Calculated properties

Compound & Case & Functional & Remark & Result \\
\hline
amorphous InGaZnO4 & O atom (neighbours Ga at 1.93 Å (which has 5 O), Zn at 1.93 Å (5 O), Zn at 1.96 Å (3 O), In at 2.54 Å (6 O); 2.88 Å from the defect) at interstitial H (charge -1; as H on metal; nearest metals Zn at 1.6 Å, Zn at 1.7 Å, In at 3.2 Å, In at 3.2 Å and Ga at 3.3 Å) & LAK on r2SCAN geometries & such values missed their lab check; a learned potential made the glass; usually not the lowest form at this charge; the sign means little, as η is near 1 & quadrupole coupling C_Q of ¹⁷O 1.26 MHz; field-gradient asymmetry η 0.97 \\
amorphous In-Ga-Zn oxide (In:Ga:Zn = 2:1:2) & O atom (bonded to 3 In and 1 Ga at 2.08 to 2.25 Å), defect-free, quenched sample 3 & r2SCAN with semicore states & such values missed their lab check; a learned potential made the glass & quadrupole coupling C_Q of ¹⁷O 1.93 MHz \\
indium zinc oxide (amorphous, 1 In per 5 Zn) & O atom (bonded to 4 Zn at 1.93 to 2.00 Å) (the lower in coupling of 2 such), defect-free, melt-quenched sample 1 & r²SCAN & such values missed their lab check; a learned potential made the glass & quadrupole coupling C_Q of ¹⁷O -2.30 MHz; field-gradient asymmetry η 0.67 \\
amorphous 1:2:1 indium-gallium-zinc oxide & O atom (bonded to 3 Ga at 1.84 to 1.93 Å) (the higher in coupling of 2 such), defect-free, melt-quenched sample 3 & LAK on r2SCAN geometries & such values missed their lab check; a learned potential made the glass & quadrupole coupling C_Q of ¹⁷O 5.51 MHz \\
amorphous 10:1:1 indium-gallium-zinc oxide & O atom (bonded to 4 In at 2.09 to 2.46 Å), defect-free, melt-quenched sample 1 & r2SCAN with semicore states & such values missed their lab check; a learned potential made the glass; the sign means little, as η is near 1 & quadrupole coupling C_Q of ¹⁷O 2.23 MHz \\